Calculated properties

* single-layer AlInS₂Se with the α-In₂Se₃ structure, layer sequence S–Al–Se–In–S from the bottom, the polar form is the one with its fourfold metal below, uniform polarization reversal at fixed lattice, at the transition state: r²SCAN+rVV10 (remark: not checked against measurements) shortest Al-S distance (Al with 6 neighbors) 2.36 Å, longest Al-S distance (Al with 6 neighbors) 2.44 Å, shortest Al-Se distance (Al with 6 neighbors) 2.64 Å, longest Al-Se distance (Al with 6 neighbors) 2.87 Å, shortest In-S distance (In with 4 neighbors) 2.47 Å, longest In-S distance (In with 4 neighbors) 2.51 Å